Simulation summary

Crystal	System	Theory	Remark	Segregation energy from a substitutional site in bulk Ru (negative if bound) (most stable site) [eV]
Ga atom at the [1-210]-axis symmetric tilt grain boundary on the (10-11) plane of hcp Ru	areal solute density 1/0.66 nm⁻²	r2SCAN	this method missed its lab check	-0.59